Calculated properties

At the HSE06 level, a Ge3≡Ge• dangling bond near the GeO<sub>2</sub>/Ge(001) interface (1.5 Å into the Ge from interface 2, total charge 0, reaction: Ge• + HF → Ge-F + H) (remark: one path at one site in one model; the released atom ends up bonded, not free; not checked against measurements) shows an energy of the final state with respect to the neutral dangling bond plus free HF of 0.75 eV and a reaction energy at infinite separation of reactants and products of 1.83 eV.
According to HSE06, a Si3≡Si• dangling bond near the HfO<sub>2</sub>/Si(001) interface (0.6 Å into the Si from interface 1, the upper (001) face of Si against HfO2, total charge 0, reaction: among the atoms of Si• + HF, a step that breaks Si-Si, Hf-F and O-H and forms Si-F, Si-H and O-Hf) (remark: one path at one site in one model; an end point may not be fully relaxed; the path dips below its end; not checked against measurements) has an energy of the final state with respect to the neutral dangling bond plus free HF of -0.75 eV.